Computed values

K2HfCl8 [C2/m] by r2SCAN+rVV10 shifted to the HSE06 gap => long-wavelength limit of the optical refractive index n_∞ 1.70, high-frequency dielectric constant ε_∞ 2.88, refractive index at a wavelength of 589 nm 1.73, birefringence Δn at long wavelengths 0.240, birefringence at a wavelength of 589 nm 0.283, V_d 25
SrMg6Ag2 [P4/mmm, No. 123] by DFT (r2SCAN) => E_form -0.12 eV atom⁻¹
Sc3AuSi3 [Pnma] by DFT (r2SCAN) => density of states at the Fermi level with spin-orbit coupling 0.29 per eV per atom
Ba3Pt2Sn3 [Cmcm, No. 63] by DFT (r2SCAN) => average Bader charge of Ba 1.22 e, average Bader charge of Pt -1.40 e, average Bader charge of Sn -0.28 e
Sr2AuIn7 [P-4m2] by DFT (r2SCAN) => ρ_calc 7.03 g cm⁻³
Pb3Mn5V2O16 [P-3m1, No. 164] by r2SCAN+U => C11 210 GPa, C12 94.5 GPa, C13 81.2 GPa, C33 196 GPa, C44 31.8 GPa, C14 0.8 GPa
Ag6AuIn [P-6m2, No. 187] by DFT (r2SCAN) => shear modulus G 30.0 GPa, elastic modulus (E) 82.2 GPa, negative ratio of transverse to axial strain 0.37, ρ_calc 11.2 g cm⁻³, K 104 GPa, universal anisotropy index A^U 0.26
Nb3SeCl7 [P3m1, No. 156] by r2SCAN+rVV10 => atomic volume 22.9 Å³/atom
Tl2CeNpO6 [Fm-3m] by DFT (r2SCAN) => net spin moment 0.00 μB/atom
Nb6Ru5Ir [Cm, No. 8] by DFT (r2SCAN) => per-atom electron population of the occupied Nb(4d) states 4.1, DOS-weighted average of E − E_F over occupied Nb 4d states -2.87 eV, per-atom electron population of the occupied Ru(4d) states 7.3, DOS-weighted average of E − E_F over occupied Ru 4d states -2.83 eV, per-atom electron population of the occupied Ir(5d) states 7.8, DOS-weighted average of E − E_F over occupied Ir 5d states -3.55 eV
CaPtAl4Ge2 [R-3m, No. 166] by DFT (r2SCAN) => shear modulus G 40.3 GPa, elastic modulus (E) 103 GPa, negative ratio of transverse to axial strain 0.28, ρ_calc 5.11 g cm⁻³, K 79.0 GPa, universal anisotropy index A^U 0.45
Ti6RhSe2 [P-62m, No. 189] by DFT (r2SCAN) => plasma frequency ω_p 3.09 eV, rms electron group velocity at E_F 3.17 ×10⁵ m/s, interconnect figure of merit ρλ 17.5 ×10⁻¹⁶ Ω m², min. plasma freq. 1.97 eV, plasma frequency along the direction where it is highest 4.58 eV, electrical resistivity times electron mean free path (ρ·λ) for transport along the best axis 8.15 ×10⁻¹⁶ Ω m²
Rh8In [I4/mmm, No. 139] by DFT (r2SCAN) => bare Drude plasma energy 4.57 eV, smallest principal Drude plasma energy ħω_p 4.45 eV, lowest bulk plasmon energy 21.93 eV, Q_LSP (−ε′/ε″) at 633 nm 0.77, solar absorptance α_s (opaque) 22 %, luminous transmittance T_lum for a 10 nm thin film 13 %
CsYTe2 [R-3m, No. 166] by r2SCAN+rVV10 => bulk/shear modulus ratio 1.70, longitudinal elastic wave velocity (v_l) 3.30 km s⁻¹, transverse acoustic velocity 1.89 km s⁻¹, average sound velocity 2.10 km s⁻¹, θ_D 185 K, κ_min 0.34 W/(m K)
Mg5Rh2Pt [Pbam, No. 55] by DFT (r2SCAN) => plasma frequency ω_p 3.68 eV, rms electron group velocity at E_F 4.35 ×10⁵ m/s, interconnect figure of merit ρλ 18.3 ×10⁻¹⁶ Ω m², min. plasma freq. 3.34 eV, plasma frequency along the direction where it is highest 3.91 eV, electrical resistivity times electron mean free path (ρ·λ) for transport along the best axis 16.5 ×10⁻¹⁶ Ω m²
delafossite AgCrO2 [R-3m, No. 166] by hybrid DFT (HSE06) => magnitude of the largest Cr magnetic moment within atomic spheres 2.49 μB
Ba2Mg5In5 [Pmmm, No. 47] by DFT (r2SCAN) => per-atom electron population of the occupied Ba(5p) states 6.0, DOS-weighted average of E − E_F over occupied Ba 5p states -14.03 eV, per-atom electron population of the occupied In(5s) states 1.5, DOS-weighted average of E − E_F over occupied In 5s states -5.37 eV, per-atom electron population of the occupied In(5p) states 2.8, DOS-weighted average of E − E_F over occupied In 5p states -2.37 eV
alpha-Ge by r2SCAN + spin-orbit coupling => spin-orbit splitting energy Δ_0 of the valence band 0.29 eV, spin splitting ΔE_VB 0.00 meV, valence-band spin-splitting constant 0.00 eV Å, CB spin splitting 0.00 meV, spin-splitting coefficient α for conduction electrons 0.00 eV Å
BaMgZn2Ge2 [P-3m1, No. 164] by DFT (r2SCAN) => bare Drude plasma energy 2.25 eV, smallest principal Drude plasma energy ħω_p 1.70 eV, lowest bulk plasmon energy 12.07 eV, solar absorptance α_s (opaque) 50 %, luminous transmittance T_lum for a 10 nm thin film 17 %, width of the energy range where the principal components of Re ε differ in sign 0.00 eV
TlHg3F7 [C2/m, No. 12] by DFT (r2SCAN) => Hg–F nearest-neighbor distance 2.23 Å, Tl–F nearest-neighbor distance 2.62 Å
Ru4Al3Ge [Pmmm, No. 47] by DFT (r2SCAN) => average Bader charge of Ru -1.64 e, average Bader charge of Al 2.08 e, average Bader charge of Ge 0.31 e
Y2Ti4Al3C3 [C2/c] by DFT (r2SCAN) => PDOS(E_F) of yttrium 4d orbitals per eV per atom of Y 0.43, PDOS(E_F) of titanium 3d orbitals per eV per atom of Ti 0.70, PDOS(E_F) of aluminum 3p orbitals per eV per atom of Al 0.15, PDOS(E_F) of carbon 2p orbitals per eV per atom of C 0.059
SrPt2GaAl [I-4m2] by DFT (r2SCAN) => density of states at the Fermi level with spin-orbit coupling 0.43 per eV per atom
AlCr2Se4 [Fd-3m] by r2SCAN + spin-orbit coupling => spin-only saturation magnetization μ₀M_s 0.54 T